Simulation summary

wurtzite Al0.75Sc0.25N with Zn on 2.08% of the cation sites and O on 2.08% of the anion sites, fully relaxed, single Al35Sc12ZnN47O SQS
functional: HSE06
remark: the same calculation in r2SCAN+rVV10 missed its lab check
piezoelectric coupling coefficient kt^2: 16.5 %

w-Al0.67Sc0.33N with 6.25% Si and 2.08% compensating vacancies on the cation sublattice, fully relaxed, single Al28Sc16Si3N48 SQS
functional: LDA
remark: the same calculation in r2SCAN+rVV10 missed its lab check
piezoelectric coupling coefficient kt^2: 24.3 %

wurtzite AlN with In on 16.7% of the cation sites, (0001) film at -2% biaxial strain, one quasi-random Al40In8N48 cell
functional: LDA
remark: the same calculation in r2SCAN+rVV10 missed its lab check
piezoelectric coupling coefficient kt^2: 3.5 %

Ca-Ta co-doped wurtzite GaN with 8.33% Ca and 4.17% Ta on the cation sites, fully relaxed, single Ga42Ca4Ta2N48 SQS
functional: HSE06
remark: not checked against measurements
piezoelectric coupling coefficient kt^2: 2.9 %

w-AlN with 18.8% Ge and 6.25% compensating vacancies on the cation sublattice, fully relaxed, single Al36Ge9N48 SQS
functional: HSE06
remark: the same calculation in r2SCAN+rVV10 missed its lab check
piezoelectric coupling coefficient kt^2: 6.8 %

wurtzite AlN with Ca on 33.3% of the cation sites and V on 16.7% of the cation sites, stress-free, one quasi-random Al24Ca16V8N48 cell
functional: HSE06
remark: the same calculation in r2SCAN+rVV10 missed its lab check
piezoelectric coupling coefficient kt^2: 4.0 %

wurtzite GaN with Sc on 16.7% of the cation sites, (0001) film at -3% biaxial strain, one quasi-random Ga40Sc8N48 cell
functional: r²SCAN
remark: not checked against measurements
piezoelectric coupling coefficient kt^2: 0.7 %

Mg-Ge co-doped wurtzite GaN with 16.7% Mg and 16.7% Ge on the cation sites, fully relaxed, single Ga32Mg8Ge8N48 SQS
functional: GGA-PBEsol
remark: not checked against measurements
piezoelectric coupling coefficient kt^2: 2.1 %

wurtzite Al0.67Sc0.33N with Si on 18.8% of the cation sites and compensating vacancies on 6.25% of the cation sites, stress-free, one quasi-random Al20Sc16Si9N48 cell
functional: r2SCAN+rVV10
remark: this method missed its lab check
piezoelectric coupling coefficient kt^2: 20.5 %

Zn-Si co-doped wurtzite AlN with 16.7% Zn and 16.7% Si on the cation sites, (0001) growth plane, +3% biaxial strain, disorder represented by a single quasi-random Al32Zn8Si8N48 supercell
functional: r2SCAN+rVV10
remark: this method missed its lab check
piezoelectric coupling coefficient kt^2: 9.9 %

wurtzite AlN with Mg on 16.7% of the cation sites and Hf on 16.7% of the cation sites, (0001) film at +1% biaxial strain, one quasi-random Al32Mg8Hf8N48 cell
functional: GGA-PBEsol
remark: the same calculation in r2SCAN+rVV10 missed its lab check
piezoelectric coupling coefficient kt^2: 26.9 %

Gd-substituted wurtzite AlN (33.3% cation-site substitution), fully relaxed, single Al32Gd16N48 SQS
functional: GGA-PBEsol
remark: the same calculation in r2SCAN+rVV10 missed its lab check
piezoelectric coupling coefficient kt^2: 11.7 %

Ga-La co-doped wurtzite AlN with 16.7% Ga and 16.7% La on the cation sites, fully relaxed, single Al32Ga8La8N48 SQS
functional: r²SCAN
remark: the same calculation in r2SCAN+rVV10 missed its lab check
piezoelectric coupling coefficient kt^2: 3.3 %

wurtzite AlN with Zr on 6.25% of the cation sites and compensating vacancies on 2.08% of the cation sites, (0001) film at +2% biaxial strain, one quasi-random Al44Zr3N48 cell
functional: r²SCAN
remark: the same calculation in r2SCAN+rVV10 missed its lab check
piezoelectric coupling coefficient kt^2: 16.9 %

Er-substituted wurtzite GaN (16.7% cation-site substitution), fully relaxed, single Ga40Er8N48 SQS
functional: LDA
remark: not checked against measurements
piezoelectric coupling coefficient kt^2: 5.4 %

Li-B co-doped wurtzite ZnO with 25% Li and 25% B on the cation sites, fully relaxed, single Zn24Li12B12O48 SQS
functional: GGA-PBEsol
remark: not checked against measurements
piezoelectric coupling coefficient kt^2: 5.6 %

wurtzite polymorph of Ga0.75Sc0.25N with 4.17 vacancies per 100 cation sites charge-balanced by 4.17 vacancies per 100 N sites, fully relaxed, single Ga34Sc12N46 SQS
functional: LDA
remark: not checked against measurements
piezoelectric coupling coefficient kt^2: 2.3 %

wurtzite BeO with Zn on 41.7% of the cation sites, stress-free, one quasi-random Be28Zn20O48 cell
functional: r²SCAN
remark: not checked against measurements
piezoelectric coupling coefficient kt^2: 2.3 %

Mg-Hf co-doped wurtzite GaN with 8.33% Mg and 8.33% Hf on the cation sites, fully relaxed, single Ga40Mg4Hf4N48 SQS
functional: r²SCAN
remark: not checked against measurements
piezoelectric coupling coefficient kt^2: 3.9 %

Na-B co-doped wurtzite ZnO with 4.17% Na and 4.17% B on the cation sites, fully relaxed, single Zn44Na2B2O48 SQS
functional: LDA
remark: not checked against measurements
piezoelectric coupling coefficient kt^2: 6.9 %

Li-Ta co-doped wurtzite GaN with 12.5% Li and 12.5% Ta on the cation sites, fully relaxed, single Ga36Li6Ta6N48 SQS
functional: HSE06
remark: not checked against measurements; functionals disagree widely
piezoelectric coupling coefficient kt^2: 0.4 %

wurtzite AlN with Be on 12.5% of the cation sites and Zr on 12.5% of the cation sites, stress-free, one quasi-random Al36Be6Zr6N48 cell
functional: HSE06
remark: the same calculation in r2SCAN+rVV10 missed its lab check; linear only in small fields; linear only in small strains; functionals disagree widely
piezoelectric coupling coefficient kt^2: 5.7 %

Zn-Si co-doped wurtzite Al0.75Sc0.25N with 2.08% Zn and 2.08% Si on the cation sites, fully relaxed, single Al34Sc12SiZnN48 SQS
functional: HSE06
remark: the same calculation in r2SCAN+rVV10 missed its lab check
piezoelectric coupling coefficient kt^2: 14.9 %

Ga-substituted wurtzite Al0.67Sc0.33N (8.33% cation-site substitution), (0001) growth plane, -1% biaxial strain, disorder represented by a single quasi-random Al28Sc16Ga4N48 supercell
functional: GGA-PBEsol
remark: the same calculation in r2SCAN+rVV10 missed its lab check
piezoelectric coupling coefficient kt^2: 15.8 %